According to MACE-MPA-0 (machine-learned potential), MgCdY6Sn4 in P4/mmm, No. 123 has a formation energy of -0.52 eV per atom.
At the HSE06 level, ZrPt2Ni in I4/mmm shows a formation energy of -0.95 eV per atom.